Crystal & Symmetry & Method & Result \\
\hline
Ag2MgGeS4 & I-4 & HSE06 hybrid DFT & magnetic moment per atom 0.00 μB per atom \\
Zr2Se2S & C2/m & r2SCAN meta-GGA & surface energy γ of the lowest-energy face in its most stable termination 0.45 J m⁻²; electron work function for the energetically most favorable surface orientation and termination 4.07 eV \\